HSE predicts that orthorhombic ZnSiN2 (Pna2_1, no. 33) has a theoretical band gap of 4.85 eV.

HSE06, on the structure from r2SCANh, of the electrons alone, at long wavelengths predicts that Ba1 O11 Ti5 (P2_1/c, no. 14) has a refractive index from the HSE06 hybrid functional of 2.213 and a HSE06-calculated refractive-index anisotropy Δn of 0.064.

r²SCAN gives O4 Re1 V1 (C2/m, no. 12) a largest atomic magnetic moment of 1.17 Bohr magnetons, a spontaneous magnetization of 0.00 T, a modulus of the electron spin polarization P(E_F) of 0.00 % and an E(lowest non-FM order) − E(FM) of -53 meV per magnetic atom.

r2SCAN, from the optical spectrum predicts that B2 ZrZn has a plasma frequency of the conduction electrons of 2.04 eV.

r²SCAN predicts that Si2 Tc2 Th1 (I4/mmm, no. 139) has a hardening of the highest Raman-active phonon for 1% linear compression of 11.7 cm^-1.

r²SCAN predicts that Cu1 O2 Ti4 (Cmcm, no. 63) has a rigidity modulus of 96 GPa and a Young's modulus of 247 GPa.

r²SCAN predicts that Ba1 Mg2 Sn2 (P4/nmm, no. 129) has a ρ_ph(300 K) along the most conductive axis of 37.01 μΩ-cm.

r2SCAN+rVV10 gives YScZn (P4/nmm) a bulk modulus of 62 GPa.

AMSET without the carriers' screening of phonons (r2SCAN's bands fitted to HSE06's, with spin-orbit coupling) predicts that chalcopyrite MgSnP2 has a fraction of hole scattering due to polar phonons in the pure crystal at room temperature of 90 %, a thermoelectric power factor (PF) anisotropy ratio, best/worst axis, with hole doping optimized for the best axis (AMSET, T = 300 K) of 1.1, a maximum p-type power factor along the best axis at room temperature from AMSET of 14.7 μW/(cm K²), an electrical conductivity σ computed with AMSET for 10¹⁹ cm⁻³ hole doping at room temperature of 74 S/cm and a hole drift mobility μ computed using AMSET at a carrier density of 10¹⁹ cm⁻³ and 300 K of 46 cm2/V·s.

r²SCAN gives Ca1 Mg1 Nd1 O6 Ta1(0 1 0) surface (Pc, no. 7) a surface formation energy of 1.44 J/m^2.

r²SCAN gives C2 N1 Zr6(1 0 0) surface (P4_2/mnm, no. 136) a surface formation energy of 2.19 J/m^2.

GGA-PBEsol gives Co2 Ge2 Tm1 (I4/mmm, no. 139) a resistivity of a square wire of width 8 nm at room temperature of 20.5 μΩ-cm.

strained cells' stresses (r2SCAN+rVV10) gives ordered Mg0.75Zn0.25S (P-43m, no. 215) an input longitudinal modulus for the AMSET calculation of 96 GPa.

derived from AMSET without the carriers' screening of phonons (r2SCAN's bands fitted to HSE06's, with spin-orbit coupling), and from the phonons' Boltzmann equation (r2SCAN+rVV10) gives Ge1 In2 N4 Zn1 (I-42m, no. 121) a p-type zT_max at 600 K with κ_lat extrapolated from 300 K of 0.060.

r²SCAN gives chalcopyrite BeSiAs2 (I-42d) a mass per unit volume of 4.09 g/cm³, a decomposition energy ΔE_d (compound minus competing phases) of -116 meV per atom and an atomisation energy per atom of 3.84 eV per atom.

r²SCAN predicts that O6 Sc1 Y3 (R-3, no. 148) has a r2SCAN electronic dielectric constant of 3.86.

HSE predicts that TaSbO4 (Pnna) has a theoretical band gap of 4.16 eV. Experimentally, TaSbO4 (phase not stated) has a band gap of 3.7 eV (powder).

PET-MAD, anharmonic (SCPH), on a structure that the potential relaxed and DFT didn't predicts that chalcopyrite AgAlS2 (I-42d) (temperature: 300) has a static ω_min in the supercell (SCPH, ML potential, T = 300 K) of 30 cm^-1, a SCPH static frequency of the lowest cell-doubling phonon at room temperature with an MLIP of 34 cm^-1, a static SCPH frequency of the lowest zone-center optical mode (when polar) at room temperature using an MLIP of 37 cm^-1, an anharmonicity score σ^A with quantum zero-point fluctuations at room temperature from SCPH using an MLIP of 0.26, a vibrational free energy at room temperature from SCPH with a machine-learned potential of -10.0 meV per atom and a minimum T with no imaginary phonon modes (SCPH + MLIP) of 0.0 K.

r²SCAN predicts that Be1 O4 Zn3 (I-42m, no. 121) has a highest piezoelectric coupling k² for thickness-shear vibration of 7.7 %, a highest e31,f of a substrate-clamped film of 0.75 C/m² and a maximum piezoelectric energy-harvesting FOM (e31,f)²/(ε_0ε_r) of 7.4 GPa.

r²SCAN gives Ag6 O8 Te1 (R-3, no. 148) a net magnetization of 0.00 Bohr magnetons per atom.

r²SCAN predicts that NbMo5 (Cmmm) has a bulk modulus of 256 GPa.

DD-RSH-CAM with spin-orbit coupling gives O6 S1 Y2 (P2_12_12_1, no. 19) a theoretical DD-RSH-CAM minimum direct gap minus fundamental gap of 0.01 eV.

r2SCAN with the coupling to phonons predicts that N4 Ti3 Zr1 (Pm-3m, no. 221) has a γ (r2SCAN, with SOC correction if any) of 15.16 mJ/(mol K²).

HSE gives willemite-type Zn2GeO4 a net magnetization of 0.00 Bohr magnetons per atom.